crystal, symmetry, case, method, surface energy σ [J/m^2]
(0 1 0) barium magnesium fluoride surface, No. 63, slab thickness = 7.2 Å, PET-OMAD-S (machine-learned potential), 0.2